Simulation summary

1. the gas-phase ion-pair formation e⁻ + Ta(NtBu)H → Ta(NtBu)⁺ + H⁻ + e⁻: CCSD(T)//ωB97X-D3(BJ) (remark: not checked against measurements; a ground state's spin is unsure; lacks the spin-orbit correction) thermochemical threshold energy at 0 K 8.71 eV
2. the gas-phase dissociative electron attachment e⁻ + TiH → Ti + H⁻: CCSD(T)//ωB97X-D3(BJ) (remark: not checked against measurements; a ground state's spin is unsure) thermochemical threshold energy at 0 K 1.38 eV
3. W single atom on freestanding 1H-MoS2 (monolayer) with a 21.8° tilt grain boundary of 5-7 dislocation cores and Mo-Mo bonds: RPBE on r2SCAN+rVV10 geometries (remark: not checked against measurements; leaving the opening costs more) barrier to pass through the sheet from its deepest site 0.51 eV
4. adsorbed CO on rutile TiO2(110) after chlorination to 2.6 terminal plus 2.6 bridging Cl per nm², undissociated, 0.87 molecules/nm²: HSE06-D3//r2SCAN+rVV10 (remark: not checked against measurements; depends on the slab's thickness) adsorption energy (negative if bound) -0.60 eV
5. monoclinic HfO2 (space group P21/c), Zr on Hf's site next to interstitial H, net spin 0 μB at charge +1 and 1 μB at charge 0: HISS (remark: one charge is never the lowest (negative U); such values missed their lab check) relaxation energy (charge +1, from the geometry of charge 0) 1.03 eV, Huang Rhys factor (charge +1, from the geometry of charge 0) 20, effective phonon energy (charge +1, along the +1/0 configuration coordinate) 45 meV, relaxation energy (charge 0, from the geometry of charge +1) 0.88 eV, Huang Rhys factor (charge 0, from the geometry of charge +1) 18, effective phonon energy (charge 0, along the +1/0 configuration coordinate) 42 meV
6. *CH2CH + *O → *CH2C + *OH on Ir(211): r2SCAN+rVV10//rev-vdW-DF2 (remark: the same calculation in rev-vdW-DF2 missed its lab check) activation barrier from the separately adsorbed reactants 1.73 eV
7. alpha-Al2O3, Zr on the Al site, defect charge of +1: DFT-r2SCAN displacement of Zr from the lattice site 0.17 Å
8. interstitial hydrogen in amorphous indium gallium zinc oxide (In:Ga:Zn = 1:3:2), hydroxyl form, q = +1, O bound to Ga/In at 1.88/2.14 Å, next-closest O to H 1.65 Å away: DFT-r2SCAN (remark: a learned potential made the glass; this method's wavenumbers just missed their lab check) harmonic O-H stretch wavenumber 2887 cm-1, O-H bond length 1.007 Å, Bader charge of H 0.64 e
9. amorphous In-Ga-Zn oxide (In:Ga:Zn = 4:2:3), Ga atom (bonded to 4 O; 3.16 Å from the defect) at interstitial H (charge +1; as a hydroxyl; nearest metals In at 2.7 Å, Ga at 2.7 Å, In at 2.8 Å, In at 2.8 Å and Ga at 3.2 Å): LAK on r2SCAN geometries (remark: such values missed their lab check; a learned potential made the glass) quadrupole coupling C_Q of ⁷¹Ga 15.5 MHz
10. bare Ru(0001), Cl atom (bonded to Mo, and to 2 Ru of the surface; one of 2 alike) of intact adsorbed MoO2Cl2, coverage 0.99 per nm²: PBEsol ΔSCF on r2SCAN+rVV10 geometries (remark: its lab check passed, but had no case like this; partly dissociated, with a bond stretched by over 18%; at best metastable, as a reacted form is lower) core-level Cl 2p3/2 binding energy (from the Fermi level, calibrated to one measured line) 198.84 eV
11. aqueous cleavage of the Si-Si bond of Si(OSiH3)(SiH3)2-SiH3 (a cluster model of silicon under its native oxide) by F⁻, 3 additional explicit water molecules, 1 M etchant, associative mechanism: ωB97M-V/SMD//B3LYP-D4 (remark: this method missed its lab check; the change with temperature is unreliable) Gibbs energy barrier at 80 °C (largest rise from the reactants or any minimum reached first) 98.8 kJ/mol, log10 of the Eyring rate per bond in s⁻¹ (80 °C, 1 mol/L of etchant) -1.7
12. gas-phase dissociative electron attachment e⁻ + InMe2(iBu) → InMe(iBu)⁻ + CH3: ωB97M-V//ωB97X-D3(BJ) (remark: not checked against measurements) thermochemical threshold energy at 0 K 1.45 eV
13. the gas-phase ion-pair formation e⁻ + CF3CN → CF3C⁻ + N⁺ + e⁻, parent molecule: trifluoroacetonitrile: r2SCAN-D4//ωB97X-D3(BJ) (remark: not checked against measurements) thermochemical threshold energy at 0 K 21.11 eV
14. CsCl-type RhGa, cell and coordinates from the r²SCAN meta-GGA: r2SCAN + SOC product ρλ of resistivity and mean free path (constant mean free path) 14.3 ×10⁻¹⁶ Ω m²
15. (100) surface of β-ZrF4 with one ZrF4 unit added, ligand transfer F* + Hhfac → hfac* + HF, which hands hfac to the added Zr atom (originally bonded to 6 F), lateral cell area of 1.54 nm²: RPBE//r2SCAN+rVV10 (remark: not checked against measurements; includes a rearrangement after desorption) desorption energy of the gaseous product -0.81 eV
16. H3PO4-promoted Si–N hydrolysis of the silicon nitride model cluster Si(NH2)3-NHSi(NH2)3 in water, 3 additional explicit water molecules, 1 M etchant, associative mechanism: r2SCAN-D4/SMD//B3LYP-D4 (remark: this method missed its lab check; the change with temperature is unreliable; probably overstates the barrier, as another protonated group would leave first; ωB97M-V's Si-N barriers are far below those from measured etch rates) log10 of the Eyring rate per bond in s⁻¹ (80 °C, 1 mol/L of etchant) 6.9, log10 of the Eyring rate per bond in s⁻¹ (160 °C, 1 mol/L of etchant) 8.1
17. P21/c monoclinic phase of Hf0.5Zr0.5O2 with La dopants at 6.25% of cation sites and charge-neutralizing O vacancies at 1.56% of sites, in-plane cell vectors of the polar phase's (001) plane scaled by -3% biaxial strain, own orientation of lowest energy, one special quasi-random Hf15Zr15La2O63 cell: DFT (LDA) (remark: not checked against measurements) shortest edge of the pseudocubic cell 4.872 Å, middle edge of the pseudocubic cell 5.068 Å, longest edge of the pseudocubic cell 5.352 Å
18. amorphous In-Ga-Zn oxide (In:Ga:Zn = 2:1:1), In atom (bonded to 6 O; 2.87 Å from the defect) at an O vacancy (charge +2; the missing O was bonded to 4 In; nearest metals In at 2.1 Å, In at 2.2 Å, In at 2.6 Å, In at 2.9 Å and In at 3.5 Å): HSE06 on r2SCAN geometries (remark: such values missed their lab check, which had only other elements; a learned potential made the glass; the sign means little, as η is near 1) quadrupole coupling C_Q of ¹¹⁵In -338 MHz
19. the gas-phase abstraction Cu(iPr-amd) + H → Cu(CH3CH(CH3)NC(CH3)NC(CH3)CH3) + H2, iPr-amd: N,N'-diisopropylacetamidinate: transition-state theory with Eckart tunneling on r2SCAN-D4//ωB97X-D3(BJ) (remark: not checked against measurements; in ωB97M-V at 300 °C it's limited by collisions, so only an upper bound; overstated, as the saddle lies below the reactants) log10 of the rate constant in cm³ molecule⁻¹ s⁻¹ (100 °C, high-pressure limit) -8.7, log10 of the rate constant in cm³ molecule⁻¹ s⁻¹ (200 °C, high-pressure limit) -8.6, log10 of the rate constant in cm³ molecule⁻¹ s⁻¹ (300 °C, high-pressure limit) -8.6, log10 of the rate constant in cm³ molecule⁻¹ s⁻¹ (400 °C, high-pressure limit) -8.5
20. anosovite-type Ta3N5, Zn at an interstitial site: DD-RSH-CAM (remark: a further charge may be stable; a lower state may be missing; this method missed its lab check) highest stable charge 2 e, lowest stable charge 0.00 e
21. amorphous InGaZnO4, Ga atom (bonded to 4 O; 2.61 Å from the defect) at interstitial H (charge +1; as a hydroxyl; nearest metals Zn at 2.3 Å, In at 2.5 Å, Zn at 2.6 Å, Ga at 2.6 Å and Zn at 2.8 Å): DFT-r2SCAN (remark: not checked against measurements; a learned potential made the glass; without the cell's charged background, about 0.2 eV higher per unit of positive charge; with the core hole its sign may differ) initial-state Ga 1s binding-energy shift (relative to its element's mean in the defect-free film) 0.17 eV, initial-state Ga 1s binding-energy shift (relative to the same atom without the defect) 0.00 eV
22. detachment of acac from SiH3 in SiH3OC(CH3)(CHC(CH3)(O))* on Rh(211), with both fragments remaining adsorbed, acac: acetylacetonate: harmonic transition-state theory on optB88-vdW//rev-vdW-DF2 (remark: the same calculation in rev-vdW-DF2 missed its lab check on barriers; a bond is so stretched that an adsorbate may be little more than its pieces; the path may rise further; it probably has a faster way to split; only an estimate, as no saddle converged; further bonds break past the saddle) log10 of the backward rate constant in s⁻¹ (300 °C, per site at unit coverages) -2.1
23. an isolated pair of neutral K and Xe atoms, lowest electronic state found, head-on collision, by centre-of-mass energy: scalar-relativistic MP2 (remark: not checked against measurements) distance of closest approach (at 1000 eV) 0.608 Å, distance of closest approach (at 3000 eV) 0.4133 Å
24. monoclinic GaAl7N8 (space group Cm), W at an interstitial site, ordered phase of the alloy: DFT-r2SCAN (remark: the spin is unsure; a lower state may be missing) local moment on the W atom (charge +5, in its PAW sphere) 0.71 μB, local moment on the W atom (charge +4, in its PAW sphere) 1.39 μB, local moment on the W atom (charge +1, in its PAW sphere) 0.74 μB, local moment on the W atom (charge -1, in its PAW sphere) 0.10 μB